{"compound": "(CH₃)₃CNH₂ adsorbate on TaSi₂(10-12), Si-terminated", "method": "optB88-vdW//rev-vdW-DF2", "remark": "the same calculation in rev-vdW-DF2 missed its lab check on binding energies", "free energy of adsorption with harmonic vibrational contributions at 200 °C and 10 Pa [eV]": 0.14, "free energy of adsorption with harmonic vibrational contributions at 300 °C and 10 Pa [eV]": 0.40, "free energy of adsorption with harmonic vibrational contributions at 400 °C and 10 Pa [eV]": 0.66}
{"compound": "two-atom system of uncharged Fe and Pt in free space", "system": "lowest state found, impact parameter b = 0, vs. E_cm", "method": "scalar-relativistic Hartree-Fock", "remark": "not checked against measurements", "r_min(E = 300 eV) [Å]": 0.862, "r_min(E = 1000 eV) [Å]": 0.649, "r_min(E = 3000 eV) [Å]": 0.4717}
{"compound": "m-ZrO₂", "system": "(C_O + N_O) complex, charge +1, on the O site with 3 Zr at 2.05 to 2.16 Å, atom: Zr with 5 O at 2.11 to 2.18 Å, 1 N at 2.15 Å and 1 C at 2.34 Å, 2.2 Å from the defect", "method": "DFT (r2SCAN)", "ground-state partial charge on zirconium from Bader analysis [e]": 2.47, "defect-induced change in the Bader charge on zirconium [e]": -0.19}
{"compound": "bare Mo(110) against amorphous Si₃N₄ having 4.3 NH₂ and 4.3 NH sites per nm²", "system": "initial uptake of MoO2Cl2 after the inhibitor benzotriazole (100 Pa; a full layer wherever it stays), precursor gas at 10 Pa", "method": "transition-state theory on r2SCAN+rVV10 (no better than guessing on published processes)", "remark": "this method missed its lab check on sticking probabilities; first steps on ideal surfaces, not a film's selectivity; one patch of a glass that a learned potential made; the limits are for a further step that takes 1 s or no time; the slab has a lower form; this approach missed its lab check on selectivity; uptake on Mo(110) may be too high; uptake on Si3N4 may be too high", "log10 uptake-rate ratio, Mo(110) over Si₃N₄, at 250 °C (lower bound)": 12.2, "log10 uptake-rate ratio, Mo(110) over Si₃N₄, at 400 °C (lower bound)": 10.5, "log10 uptake-rate ratio, Mo(110) over Si₃N₄, at 550 °C (lower bound)": 9.4, "upper bound for the uptake rate on Mo(110) relative to that on Si₃N₄, as log10, at 250 °C": 13.8, "upper bound for the uptake rate on Mo(110) relative to that on Si₃N₄, as log10, at 400 °C": 11.8, "upper bound for the uptake rate on Mo(110) relative to that on Si₃N₄, as log10, at 550 °C": 10.4}
{"compound": "OH-terminated α-cristobalite SiO₂(101) bearing 4.9 single Si–OH groups per square nanometer", "system": "surface O atom (bonded to Si, and to Si of the adsorbate; level with the adsorbate-free surface's top heavy atom) beside the adsorbed product of the step O-SiH(NMe2)2* + H → O-SiH(NMe2)(NMeCH2)* + H2 (earlier: SiH(NMe2)3 binds at O-H and loses NMe2 as HNMe2), adsorbate coverage of 0.61 per nm²", "method": "r2SCAN+rVV10", "remark": "the product may have lower forms", "r(O-Si) [Å]": 1.61, "O(surface)-Si(adsorbate) bond distance [Å]": 1.64}
{"compound": "O vacancy with 2 added F atoms near the amorphous Al₂O₃/amorphous InGaZn₄O₇ interface", "system": "in the amorphous Al₂O₃, 1.9 Å away from interface 1", "method": "HISS", "remark": "one site in one model; a lower structure may be missing; not checked against measurements", "ΔE of the passivation reaction with F₂ molecules as reference, E_F = midgap of a-InGaZn₄O₇ (ΔE < 0 exothermic) [eV]": -5.11, "ΔE for passivation by 2 HF with H₂ released, negative if exothermic, E_F at mid-gap of a-InGaZn₄O₇ [eV]": 0.97}
{"compound": "gas-phase dissociation MgCpH → MgCp + H", "method": "r2SCAN-D4//ωB97X-D3(BJ)", "remark": "not checked against measurements", "bond dissociation energy at 0 K [eV]": 2.90}
{"compound": "H_i in a-In-Ga-Zn-O (In:Ga:Zn = 2:1:1)", "system": "q = +1, O–H group with O–Ga = 2.12 Å, O–In = 2.18, 2.33 Å, H···O = 2.07 Å to the next O", "method": "DFT (r2SCAN)", "remark": "a learned potential made the glass; this method's wavenumbers just missed their lab check", "harmonic wavenumber of the O–H stretching mode [cm⁻¹]": 3525, "O-H bond length [Å]": 0.978, "H Bader charge [e]": 0.61}
{"compound": "the aqueous oxidation of the Ge-H bond of Ge(GeH3)F2-H (a cluster model of germanium) by HO2⁻", "system": "3 further explicit waters, etchant at 1 mol/L, an alternative to the lowest path found, multistep oxidation", "method": "ωB97M-V/C-PCM//B3LYP-D4", "remark": "this method missed its lab check; probably too high, as this functional overestimates saddles with a long O-O bond; ωB97M-V's barriers for Ge and SiGe are far above those from measured etch rates", "Δ‡G at 25 °C (greatest increase from the reactants or any preceding local minimum) [kJ mol⁻¹]": 146.3}
{"compound": "the gas-phase dissociative ionization e⁻ + SbClBr → SbCl⁺ + Br + 2 e⁻", "method": "CCSD(T)//ωB97X-D3(BJ)", "remark": "not checked against measurements", "thermodynamic threshold energy at 0 K [eV]": 10.98}
{"compound": "two-atom system of uncharged Be and Rb in free space", "system": "lowest state found, impact parameter b = 0, vs. E_cm", "method": "scalar-relativistic MP2", "remark": "not checked against measurements", "r_min(E = 1000 eV) [Å]": 0.3397, "r_min(E = 3000 eV) [Å]": 0.1983}
{"compound": "gas-phase reaction Si(nPr)(OMe)3 + NH3 → Si(nPr)(NH2)(OMe)2 + MeOH", "method": "transition-state theory on r2SCAN-D4//PBE0-D3(BJ)", "remark": "not checked against measurements; the barrier from the reactants' complex may be much higher", "decadic logarithm of the rate per molecule (s⁻¹) at T = 200 °C with 100 Pa of the co-reactant": -11.1, "decadic logarithm of the rate per molecule (s⁻¹) at T = 300 °C with 100 Pa of the co-reactant": -8.8, "decadic logarithm of the rate per molecule (s⁻¹) at T = 400 °C with 100 Pa of the co-reactant": -7.2}
{"compound": "SiC", "space_group": "P6₃mc", "system": "interstitial lithium at a double Shockley-type stacking fault on (0001), (6,2) in Zhdanov notation,, 4H polytype, Zhdanov notation read towards the Si face, charge state +1", "method": "PBEsol on rescaled r2SCAN geometries (VASP)", "remark": "not checked against measurements; uncertain by about 0.01 eV from the potential step across the fault", "ΔE_seg (most stable site in or adjacent to the polar fault vs. the side where the guest is lower in energy, < 0 if bound) [eV]": 0.013}
{"compound": "reaction CuI(g) + Si₂H₆(g) → Cu(SiH₃)(g) + SiH₃I(g)", "method": "ωB97X-D3(BJ)", "d(Cu-I) for the reacting bond of reactant 1 [Å]": 2.37, "Mayer bond order of the first reactant's reacting copper–iodine bond": 1.04, "q_Hirshfeld(Cu) in the first reactant [e]": 0.36, "bond length r(Si–Si) for the reacting bond of reactant 2 [Å]": 2.33, "Si-Si Mayer bond order (reacting bond, second reactant)": 0.95, "Hirshfeld charge of the reacting Si atom in the second reactant [e]": 0.2}
{"compound": "gas-phase dissociative electron attachment e⁻ + SnMe3(CH2tBu) → SnMe3⁻ + CH2tBu", "method": "PBE0-D3(BJ)//ωB97X-D3(BJ)", "remark": "not checked against measurements", "thermodynamic threshold energy at 0 K [eV]": 1.29}
{"compound": "β-Si3N4", "space_group": "P63/m", "system": "Mg on Si's site next to interstitial H, charge -1, atom: Mg with 4 N at 1.91 to 2.03 Å, part of the defect", "method": "DFT (r2SCAN)", "ground-state partial charge on magnesium from Bader analysis [e]": 1.61}